Computed values

* BiPtInO6 (P4_2nm): r²SCAN interband ε2 at 0.5 eV 0.33, interband ε2 at 0.75 eV 0.49, interband ε2 at 1 eV 0.68, interband ε2 at 1.25 eV 1.2, interband ε2 at 1.5 eV 1.8, interband ε2 at 2 eV 3.7